Crystal	Space group	System	Method	DOS within ~0.4 eV of E_F [states/eV per atom]
YSc3AlInAs6	Pmm2, No. 25	V_As× (site 5 of 6), 24 atoms/cell	LDA	0.330